Computed values

Crystal & Space group & Functional & ω_p [eV] & Square root of the mean-square Fermi velocity [×10⁵ m/s] & ρ_0λ product [×10⁻¹⁶ Ω m²] & min. plasma freq. [eV] & Maximum plasma frequency [eV] & Figure of merit ρλ along the optimal transport axis [×10⁻¹⁶ Ω m²] \\
\hline
LaNi & Cmcm & r2SCAN meta-GGA & 4.43 & 4.72 & 12.3 & 3.25 & 5.27 & 9.07 \\